C5H10N2NiO8 (#2) (4 GPa) was studied in r2SCAN+rVV10, where its longest Ni–X distance (X = first-shell neighbor) equals 2.087 angstrom and its volume strain εV equals -11.72 %. Within r²SCAN, NiCo2Ti3 (#15) (uniaxial [001] strain of -1.5%) is found to have a longest Ni–X distance (X = first-shell neighbor) of 2.955 angstrom and an average transverse strain of 0.511 %. Ni7AgIn4 (Imm2) (at 7.5 GPa) was studied in r²SCAN, where its longest Ni–X distance (X = first-shell neighbor) equals 2.960 angstrom and its volume strain εV equals -4.552 %. Within r²SCAN, Ni8Zn5HgGe2 (Cmmm) (+2.4% biaxial strain in the (001) plane) is found to have a longest Ni–X distance (X = first-shell neighbor) of 3.061 angstrom and a perpendicular strain ε⊥ along the (001) normal of -3.333 %. Within PBEsol, Ni5Co (#12) ((001) in-plane biaxial strain of -1%) is found to have a longest Ni–X distance (X = first-shell neighbor) of 2.454 angstrom and a perpendicular strain ε⊥ along the (001) normal of 0.585 %. Within r²SCAN, Pd7NiB4 (#8) (uniaxial [001] strain of -0.8%) is found to have a longest Ni–X distance (X = first-shell neighbor) of 2.004 angstrom and an average transverse strain of 0.282 %. Within PBEsol, Mn3Fe3PdNi (Cmcm) (at 3 GPa) is found to have a longest Ni–X distance (X = first-shell neighbor) of 2.426 angstrom and a volume strain εV of -1.532 %. Ti5Co6Ni (Immm) (at 1.5 GPa) was studied in r²SCAN, where its longest Ni–X distance (X = first-shell neighbor) equals 2.647 angstrom and its volume strain εV equals -0.731 %. La2Ni3 (Cmce) (-1% uniaxial strain along [001]) was studied in r²SCAN, where its longest Ni–X distance (X = first-shell neighbor) equals 2.488 angstrom and its average transverse strain equals 0.445 %. Within PBEsol, Fe3Pt2Ni (C2/m) (at 6 GPa) is found to have a longest Ni–X distance (X = first-shell neighbor) of 2.619 angstrom and a volume strain εV of -2.493 %. Ni2CoMn (#47) ((001) in-plane biaxial strain of -1.5%) was studied in PBEsol, where its longest Ni–X distance (X = first-shell neighbor) equals 2.550 angstrom and its perpendicular strain ε⊥ along the (001) normal equals 1.004 %. Within r²SCAN, NiPd3Ti2Ge3 (#38) ((001) in-plane biaxial strain of -1.5%) is found to have a longest Ni–X distance (X = first-shell neighbor) of 2.506 angstrom and a perpendicular strain ε⊥ along the (001) normal of 1.509 %.